AgYPo2 [R-3m] by PET-MAD-S 1.6 (machine-learned potential) (remark: without LO-TO splitting) => highest-frequency Γ mode without LO–TO splitting 140 1/cm
C6H4ClP3 [P-1] by HISS => calculated E_gap 1.2 eV